Calculated properties

## bare Cu(111), ordered monolayer of the thiol C11H24S (R-SH → RS* + ½ H2, R = undecyl), 3.64 molecules per nm², 1 per cell
r²SCAN+rVV10 on rev-vdW-DF2 geometries results
remark: not checked against measurements; without the metal adatoms that real thiolates bind
monolayer formation energy per molecule from the uncoated substrate and the vapor (negative values favorable): -2.28 eV

## bare Mo(110), ordered monolayer of the alkyne C6H10 (R-C≡CH → RCC* + ½ H2, R = butyl), 4.77 molecules per nm², 1 per cell
rev-vdW-DF2 results
remark: not checked against measurements
monolayer formation energy per molecule from the uncoated substrate and the vapor (negative values favorable): -3.61 eV
reaction energy per unit area relative to the uncoated surface and gas-phase molecules (negative = favorable): -17.2 eV/nm²
surface work function prior to functionalisation: 4.83 eV

## bare α-Al2O3(0001), ordered monolayer of the thiol C6HF5S (R-SH → RS* + H*, R = pentafluorophenyl, H* on a surface anion), 2.04 molecules per nm², 2 per cell
rev-vdW-DF2 results
remark: not checked against measurements; a surface atom has sunk, which raises the work function, and another form may be as low
monolayer formation energy per molecule from the uncoated substrate and the vapor (negative values favorable): -2.13 eV
reaction energy per unit area relative to the uncoated surface and gas-phase molecules (negative = favorable): -4.4 eV/nm²

## pristine (-111) facet of monoclinic-phase HfO2, ordered monolayer of the carboxylic acid C11H5F17O2 (R-COOH → RCOO* + H*, R = 1H,1H,2H,2H-perfluorodecyl, H* on a surface anion), 3.44 molecules/nm², 3 per cell
optB88-vdW on rev-vdW-DF2 geometries results
remark: not checked against measurements
monolayer formation energy per molecule from the uncoated substrate and the vapor (negative values favorable): -3.54 eV

## clean W(110) single-crystal surface, ordered monolayer of the phosphonic acid C10H6F17O3P (R-PO(OH)2 → RPO3* + H2, R = 1H,1H,2H,2H-perfluorodecyl), 3.54 molecules/nm², 1 per cell
rev-vdW-DF2 results
remark: not checked against measurements
monolayer formation energy per molecule from the uncoated substrate and the vapor (negative values favorable): -3.94 eV
reaction energy per unit area relative to the uncoated surface and gas-phase molecules (negative = favorable): -14.0 eV/nm²
surface work function prior to functionalisation: 5.07 eV

## clean Ag(111) single-crystal surface, ordered monolayer of the thiol C18H38S (R-SH → RS* + ½ H2, R = octadecyl), 5.56 molecules/nm², 2 per cell
r²SCAN+rVV10 on rev-vdW-DF2 geometries results
remark: not checked against measurements; without the metal adatoms that real thiolates bind
monolayer formation energy per molecule from the uncoated substrate and the vapor (negative values favorable): -2.32 eV

## clean Au(111) single-crystal surface, ordered monolayer of the thiol C12H26S (R-SH → RS* + ½ H2, R = dodecyl), 3.92 molecules/nm², 2 per cell
r²SCAN+rVV10 on rev-vdW-DF2 geometries results
remark: not checked against measurements; without the metal adatoms that real thiolates bind; without the herringbone reconstruction
monolayer formation energy per molecule from the uncoated substrate and the vapor (negative values favorable): -1.58 eV

## Ge(100)-(2×1):H with one H per dimer Ge, ordered monolayer of the alkene C20H40 (Ge-H* + R-CH=CH2 → Ge-CH2CH2R*, R = octadecyl), 3.13 molecules/nm², 1 per cell
r²SCAN+rVV10 on rev-vdW-DF2 geometries results
remark: not checked against measurements
monolayer formation energy per molecule from the uncoated substrate and the vapor (negative values favorable): -3.00 eV

## clean TiO2 anatase (101), ordered monolayer of the carboxylic acid C9H18O2 (R-COOH → RCOO* + H*, R = octyl, H* on a surface anion), 3.45 molecules/nm², 2 per cell
r²SCAN+rVV10 on rev-vdW-DF2 geometries results
remark: not checked against measurements; protons moved, so the layer isn't quite the equation's product
monolayer formation energy per molecule from the uncoated substrate and the vapor (negative values favorable): -1.98 eV

## clean (111) facet of Cu2O, ordered monolayer of the sulfonic acid C10H5F17O3S (R-SO3H → RSO3* + H*, R = 1H,1H,2H,2H-perfluorodecyl, H* on a surface anion), 3.23 molecules/nm², 1 per cell
BEEF-vdW on rev-vdW-DF2 geometries results
remark: not checked against measurements; a non-stoichiometric surface may be more stable; includes a rearrangement of the surface
monolayer formation energy per molecule from the uncoated substrate and the vapor (negative values favorable): -2.94 eV

## bare Co(0001), ordered monolayer of the thiol C12H23F3S (R-SH → RS* + ½ H2, R = 12,12,12-trifluorododecyl), 4.76 molecules per nm², 1 per cell
rev-vdW-DF2 results
remark: not checked against measurements
monolayer formation energy per molecule from the uncoated substrate and the vapor (negative values favorable): -2.67 eV
reaction energy per unit area relative to the uncoated surface and gas-phase molecules (negative = favorable): -12.7 eV/nm²
surface work function prior to functionalisation: 5.22 eV

## pristine (001) facet of monoclinic-phase WO3, ordered monolayer of the thiol C12H10S (R-SH → RS* + H*, R = biphenyl-4-yl, H* on a surface anion), 3.69 molecules/nm², 2 per cell
optB88-vdW on rev-vdW-DF2 geometries results
remark: not checked against measurements; protons moved, so the layer isn't quite the equation's product
monolayer formation energy per molecule from the uncoated substrate and the vapor (negative values favorable): -1.74 eV

## clean Ru(0001) single-crystal surface, ordered monolayer of the carboxylic acid C7H6O2 (R-COOH → RCOO* + ½ H2, R = phenyl), 4.54 molecules/nm², 2 per cell
rev-vdW-DF2 results
remark: not checked against measurements
monolayer formation energy per molecule from the uncoated substrate and the vapor (negative values favorable): -1.69 eV
reaction energy per unit area relative to the uncoated surface and gas-phase molecules (negative = favorable): -7.7 eV/nm²
surface work function prior to functionalisation: 5.33 eV

## clean (100) facet of TiN, ordered monolayer of the thiol C12H26S (R-SH → RS* + ½ H2, R = dodecyl), 3.2 molecules/nm², 2 per cell
BEEF-vdW on rev-vdW-DF2 geometries results
remark: not checked against measurements
monolayer formation energy per molecule from the uncoated substrate and the vapor (negative values favorable): -1.61 eV
surface work function prior to functionalisation: 3.14 eV